HSE gives Rb2K2AgAuSb2 [Pm] a ⟨dNN⟩ (Sb site, 2-fold coordination) of 2.683 Å.
r²SCAN predicts that InSbSe2 [C2/c] has a ⟨dNN⟩ (Sb site, 2-fold coordination) of 2.822 Å.